Computed values

r2SCAN with a full core hole gives an O atom (of a hydroxyl; neighbours Zn at 2.00 Å (which has 4 O), Zn at 2.03 Å (4 O), Zn at 2.08 Å (6 O); H at 1.002 Å; 1.0 Å from the defect) at interstitial H (charge +1; as a hydroxyl; nearest metals Zn at 2.4 Å, Zn at 2.4 Å, Zn at 2.5 Å, Zn at 2.7 Å and Zn at 2.8 Å) in amorphous In-Ga-Zn-O (In:Ga:Zn = 1:1:4) (remark: such values missed their lab check; a learned potential made the glass) an O K-edge absorption onset shift relative to the same atom without the defect of 1.63 eV and a shift of the intensity-weighted mean energy of the O K-edge absorption vs. the same atom with the defect absent of 1.17 eV.

r2SCAN with a full core hole predicts that an O atom (neighbours Ga at 1.86 Å (which has 4 O), Zn at 1.98 Å (4 O), Zn at 2.24 Å (4 O), In at 2.25 Å (5 O); 2.43 Å from the defect) at an O vacancy (charge +2; the missing O was bonded to 2 In, 1 Ga and 1 Zn; nearest metals Ga at 2.1 Å, In at 2.4 Å, Zn at 2.6 Å, In at 2.8 Å and Zn at 3.2 Å) in a-InGaZnO4 (remark: such values missed their lab check; a learned potential made the glass; includes a lasting rearrangement of the glass) has an O K-edge absorption onset shift relative to the same atom without the defect of 0.05 eV and a shift of the intensity-weighted mean energy of the O K-edge absorption vs. the same atom with the defect absent of -0.25 eV.

r2SCAN with a full core hole gives an O atom (neighbours Zn at 1.95 Å (which has 3 O), Zn at 1.98 Å (4 O), In at 2.09 Å (5 O), In at 2.13 Å (6 O); 2.78 Å from the defect) at an O vacancy (charge 0; the missing O was bonded to 2 In and 2 Zn; nearest metals Zn at 1.6 Å, In at 2.0 Å, Zn at 2.2 Å, In at 2.6 Å and Zn at 2.7 Å) in non-crystalline In-Zn oxide of metal composition In:Zn = 1:3 (remark: such values missed their lab check; a learned potential made the glass; it may ionize in a larger cell) an O K-edge absorption onset shift relative to the same atom without the defect of -0.46 eV and a shift of the intensity-weighted mean energy of the O K-edge absorption vs. the same atom with the defect absent of -0.02 eV.

r2SCAN with half a core hole predicts that an O atom (neighbours Ga at 2.01 Å (which has 5 O), In at 2.03 Å (4 O), In at 2.27 Å (5 O), In at 2.27 Å (5 O); 2.59 Å from the defect) at an O vacancy (charge 0; the missing O was bonded to 4 In; nearest metals In at 1.7 Å, In at 1.9 Å, In at 2.4 Å, In at 2.7 Å and In at 3.6 Å) in amorphous In-Ga-Zn oxide (In:Ga:Zn = 2:1:1) (remark: such values missed their lab check; a learned potential made the glass) has an O K-edge absorption onset shift relative to the same atom without the defect of -0.45 eV and a shift of the intensity-weighted mean energy of the O K-edge absorption vs. the same atom with the defect absent of -0.36 eV.

r2SCAN with a full core hole gives an O atom (neighbours Ga at 1.91 Å (which has 4 O), Ga at 1.95 Å (4 O), Zn at 2.01 Å (4 O), In at 2.29 Å (5 O); 2.62 Å from the defect) at an O vacancy (charge 0; the missing O was bonded to 2 In, 1 Ga and 1 Zn; nearest metals In at 1.4 Å, Ga at 1.6 Å, In at 2.5 Å, Zn at 2.6 Å and Ga at 3.7 Å) in amorphous In-Ga-Zn-O (In:Ga:Zn = 1:3:2) (remark: such values missed their lab check; a learned potential made the glass) an O K-edge absorption onset shift relative to the same atom without the defect of -0.43 eV and a shift of the intensity-weighted mean energy of the O K-edge absorption vs. the same atom with the defect absent of -0.18 eV.

r2SCAN with a full core hole gives an O atom (of a hydroxyl; neighbours Zn at 2.03 Å (which has 4 O), In at 2.25 Å (6 O), In at 2.33 Å (6 O); H at 0.971 Å; 0.97 Å from the defect) at interstitial H (charge +1; as a hydroxyl; nearest metals Zn at 2.4 Å, Zn at 2.6 Å, In at 2.7 Å, In at 2.9 Å and Zn at 3.0 Å) in amorphous In-Ga-Zn oxide (In:Ga:Zn = 5:1:6) (remark: such values missed their lab check; a learned potential made the glass) an O K-edge absorption onset shift relative to the same atom without the defect of 2.02 eV and a shift of the intensity-weighted mean energy of the O K-edge absorption vs. the same atom with the defect absent of 0.89 eV.

r2SCAN with a full core hole gives an O atom (neighbours In at 2.12 Å (which has 6 O), In at 2.17 Å (5 O), In at 2.26 Å (6 O), In at 2.27 Å (5 O); 2.76 Å from the defect) at an O vacancy (charge +2; the missing O was bonded to 2 In and 1 Ga; nearest metals In at 2.4 Å, In at 2.5 Å, Ga at 3.0 Å, In at 3.2 Å and Ga at 3.4 Å) in amorphous In-Ga oxide (In:Ga = 3:1) (remark: such values missed their lab check; a learned potential made the glass) an O K-edge absorption onset shift relative to the same atom without the defect of -0.03 eV and a shift of the intensity-weighted mean energy of the O K-edge absorption vs. the same atom with the defect absent of 0.08 eV.

LAK with a full core hole on r2SCAN geometries predicts that an O atom (of a hydroxyl; neighbours Ga at 2.01 Å (which has 4 O), Zn at 2.07 Å (4 O), In at 2.27 Å (5 O); H at 1.013 Å; 1.01 Å from the defect) at interstitial H (charge +1; as a hydroxyl; nearest metals Ga at 2.4 Å, In at 2.6 Å, In at 2.6 Å, Zn at 2.7 Å and Zn at 2.9 Å) in amorphous In-Ga-Zn-O (In:Ga:Zn = 1:3:6) (remark: such values missed their lab check; a learned potential made the glass) has an O K-edge absorption onset shift relative to the same atom without the defect of 2.05 eV and a shift of the intensity-weighted mean energy of the O K-edge absorption vs. the same atom with the defect absent of 0.96 eV.